Calculated properties

Formula	System	Theory	Remark	Result
amorphous SiO$_{2}$ surface bearing 4.1 OH groups per nm²	reaction O-H* + Zr(NMe2)4 → O-Zr(NMe2)3* + HNMe2 (Zr(NMe2)4 = tetrakis(dimethylamido)zirconium) at a full inhibitor layer of acetic acid (bound by AcOH + OH* → C2H3O2* + H2O; 3.4 per nm²), A = 1.45 nm², P = 10 Pa	transition-state theory on ωB97M-V//r2SCAN+rVV10	not checked against measurements; from a constrained structure, not a true saddle; one patch of a glass that a learned potential made; the slab has a lower form; with estimated vibrations	log10 of the net rate per site in s⁻¹, ignoring competing reactions (150 °C) -5.5; log10 of the net rate per site in s⁻¹, ignoring competing reactions (250 °C) -5.4; log10 of the net rate per site in s⁻¹, ignoring competing reactions (350 °C) -5.4
bare Si$_{0.5}$Ge$_{0.5}$(100) slab whose surface dimers are buckled with p(2×2) periodicity	reaction PCl3 → PCl2* + Cl*, A = 1.22 nm², P = 10 Pa	transition-state theory on HSE06-D3(BJ)//r2SCAN+rVV10	r2SCAN+rVV10 missed its lab check on sticking probabilities; an upper limit; no saddle was found; one random arrangement of the alloy	log10 of the net rate per site in s⁻¹, ignoring competing reactions (150 °C) 4.3; log10 of the net rate per site in s⁻¹, ignoring competing reactions (250 °C) 4.3; log10 of the net rate per site in s⁻¹, ignoring competing reactions (350 °C) 4.3; log10 of the net rate per site in s⁻¹, ignoring competing reactions (450 °C) 4.2
a-Si$_{3}$N$_{4}$ surface bearing 4.3 NH$_{2}$ groups and 4.3 NH groups per nm²	reaction [C5H7O2]* + Ru(EtCp)(NC4H4) → EtCp* + [C5H7O2]Ru(NC4H4) (Ru(EtCp)(NC4H4) = (ethylcyclopentadienyl)(pyrrolyl)ruthenium) at a full inhibitor layer of acetylacetone (enol) (bound by Hacac + NH2* → C5H7O2* + NH3; 3.4 per nm²), less one molecule per cell,, A = 1.16 nm², P = 10 Pa	transition-state theory on HSE06-D3(BJ)//r2SCAN+rVV10	not checked against measurements; from a constrained structure, not a true saddle; its edge-sharing tetrahedra may be unusually reactive; one patch of a glass that a learned potential made; the final products' energy is unknown; the slab has a lower form; with estimated vibrations	log10 of the net rate per site in s⁻¹, ignoring competing reactions (150 °C) -73.1; log10 of the net rate per site in s⁻¹, ignoring competing reactions (250 °C) -59.5; log10 of the net rate per site in s⁻¹, ignoring competing reactions (350 °C) -50.2
Ru(0001) (clean surface)	reaction Ru(chd)(CO)3 → Ru(chd)(CO)2* + CO* (Ru(chd)(CO)3 = tricarbonyl(1,3-cyclohexadiene)ruthenium) at a full inhibitor layer of aniline (bound by aniline → C6H6N* + ½ H2; 1.9 per nm²), A = 1.57 nm², P = 10 Pa	transition-state theory on r2SCAN+rVV10	not checked against measurements; from a constrained structure, not a true saddle; with estimated vibrations	log10 of the net rate per site in s⁻¹, ignoring competing reactions (150 °C) 4.2; log10 of the net rate per site in s⁻¹, ignoring competing reactions (250 °C) 4.2; log10 of the net rate per site in s⁻¹, ignoring competing reactions (350 °C) 4.1